Computed values

Ba2HfPbO6 (space group P4/mmm) by SCAN (remark: doubtful: it includes the strain energy of another functional's geometry) -> energy of formation -2.83 eV/atom